DFT results

When MnNiSeS (Pmm2, #25) is calculated with r2SCAN-L, the density of states within about 0.2 eV of the Fermi level is 0.534 states/eV per atom and the mean Fermi velocity is 3.080 10⁵ m/s.
We ran DFT-r2SCAN on In₃GaS₄Te₂ (Cm, #8) (remark: doubtful: the average over energy may be far from the value at the Fermi level itself, and can even change the other way) and found that its density of states within about 0.2 eV of the Fermi level is 0.055 states/eV per atom.
We ran DFT-HSE06 on Fe₃Sn (P6₃/mmc, #194) and found that its density of states within about 0.2 eV of the Fermi level is 0.285 states/eV per atom, its spin polarisation near the Fermi level is -17.24 % and its largest spin moment on one atom is 2.957 μB. When Fe3Sn (P63/mmc) is measured, the ordered moment is 2.27 μB (D0_19, for Fe, 77 K).
When Sr₃Ga (P4/mmm, #123) is calculated with DFT (LDA), the density of states within about 0.2 eV of the Fermi level is 0.942 states/eV per atom and the mean Fermi velocity is 2.942 10⁵ m/s.
We ran r2SCAN+D3(BJ) on GaAlNSb (P3m1) and found that its density of states within about 0.2 eV of the Fermi level is 0.290 states/eV per atom.
We ran DFT-PBEsol on CaAuGa6 (P4/mmm) (at 5 GPa) and found that its density of states within about 0.2 eV of the Fermi level is 0.236 states/eV per atom.
When MnNi₆Sn (P4/mmm, #123) is calculated with rSCAN, the density of states within about 0.2 eV of the Fermi level is 0.626 states/eV per atom, the spin polarisation near the Fermi level is -35.63 % and the largest spin moment on one atom is 3.641 μB.
When Cu₈Ga (I4/mmm, #139) is calculated with PBEsol+SOC, the density of states within about 0.2 eV of the Fermi level is 0.330 states/eV per atom.
We ran DFT-HSE06 on Ti₄C₂AsSe (P6̄m2, #187) and found that its density of states within about 0.2 eV of the Fermi level is 0.295 states/eV per atom.
We ran HISS on Gd₄BiSbO₄ (P4/mmm, #123) and found that its density of states within about 0.2 eV of the Fermi level is 0.115 states/eV per atom, its spin polarisation near the Fermi level is -0.99 % and its largest spin moment on one atom is 6.931 μB.
We ran AM05 on Ti₃NiS₆ (R3̄, #148) (+1.5% uniaxial strain along [1-100]) and found that its density of states within about 0.2 eV of the Fermi level is 0.363 states/eV per atom.
We ran vdW-DF-cx on AgZn₅ (Cmmm, #65) (+2.4% biaxial strain in the (001) plane, other dimensions held) and found that its density of states within about 0.2 eV of the Fermi level is 0.292 states/eV per atom.